First-principles data

PBEsol on HSE06 geometries predicts that Mn_Ga-Li_i in wurtzite gallium(III) nitride (charge +1, spin 2, about C1 symmetry, nucleus: Ga with 4 N at 1.93 to 1.96 Å, 3.01 Å from the atom with the most spin) (remark: the isotropic part lacks core polarization) has an A_iso(⁶⁹Ga) of 17.6 MHz and an axial hyperfine coupling constant b of ⁶⁹Ga (with A∥ = a + 2b) of 1.25 MHz.